DFT results

[PBEsol on rescaled r2SCAN geometries] Ru [P63/mmc, No. 194], freestanding 1.22 nm thick membrane with (11-20) surface orientation, made, 9 atomic layers (remark: functionals differ widely on its moments): maximum magnetic moment per atomic site = 0.00 μB